DFT results

CaCdZn2O4 (space group Amm2) by PBE (remark: doubtful: it includes the strain energy of another functional's geometry) => energy of mixing from CdZnO2 and CaZnO2 in the Cmmm structure -2.039 meV/atom